* standard-density a-SiO₂ network prepared by the bond-switch technique, reaction Si-O + H2 → Si-H + H-O of one molecule with one Si-O bond, one bond chosen for product stability, 1.64 Å long, coordination 4 O at the attacked Si and 2 Si at the leaving O, angle at that O 143°: r2SCAN on r2SCAN+rVV10 geometries (remark: the same calculation in r2SCAN+rVV10 missed its lab check on reaction energies; the glass is a bond-switching model) reaction energy (from the free gas and the empty glass, negative if favourable) 0.31 eV
* wurtzite gallium nitride (space group P6₃mc), Mg–vacancy complex (MgGa–VN), spin magnetic moments of 1 and 0 μB in charge states +1 and 0, respectively: r2SCAN (remark: one charge is never the lowest (negative U); such barriers missed their lab check, and real ones can be far lower) classical capture barrier from the configuration-coordinate curves (electron capture at charge +1) 0.43 eV, classical capture barrier from the configuration-coordinate curves (hole capture at charge 0) 0.09 eV
* sphalerite zinc telluride, As-for-Te substitution (AsTe), charge -1, defect conc. 1E20 cm-3, w/o free-carrier scattering: HSE06 (partly with r2SCAN force constants) + T-matrix and Boltzmann transport (remark: the same calculation in r2SCAN missed its lab check on dopants that give free carriers; the defect's scattering is probably a little low) mean phonon-defect scattering rate (0.5 THz) 0.023 ns⁻¹, mean phonon-defect scattering rate (1 THz) 0.54 ns⁻¹, mean phonon-defect scattering rate (1.5 THz) 6.7 ns⁻¹, mean phonon-defect scattering rate (2 THz) 25 ns⁻¹
* S out-diffusion at Sc-terminated ScSi(010), b > a > c, S at 1.7 atoms nm⁻², initial state the most stable site ≤ 2.15 Å deep, final state the most stable surface site: rev-vdW-DF2 (remark: not checked against measurements; run without spin, though it may be magnetic; metastable, as a structure with a displaced host atom lies over 1 eV lower; a whole plane shifted sideways, so it may depend on the slab's size; a lower route may have been missed; the saddle leads to a state with a displaced host atom; not the effective barrier, as the route passes a lower minimum that would trap the atom) energy of the saddle point relative to the starting site (without zero-point energy) 0.04 eV